Simulation summary

1. vacuum-separated Hf0.5Zr0.5O2 (110) slab containing 6 cation planes and constructed from the tetragonal structure (space group P42/nmc), indexing cell 3.6 × 3.6 × 5.2 Å, Hf–Zr alternating-plane order, faces terminated with 1 × (2 N in place of 3 O) each per 26 Å² cell: LDA on r2SCAN+rVV10 geometries (remark: not checked against measurements; it may have no barrier to the lower form; only metastable) γ_surf (mean of both faces, relative to the crystal and free NH3 and H2O at 0 K) 5.16 J/m², magnitude of the vacuum-level offset between the two faces 1.51 eV
2. freestanding (101)-oriented nonpolar Pbcn ZrO2 thin film with a thickness of 5 cation layers, hkl relative to a 5.0 Å × 5.6 Å × 5.2 Å cell, unpassivated: one-shot HSE06 on r2SCAN+rVV10 orbitals and geometries (remark: not checked against measurements; the Pbcn crystal isn't quite a minimum; it may have no barrier to the lower form; only metastable) γ_surf (mean of both faces) 1.52 J/m²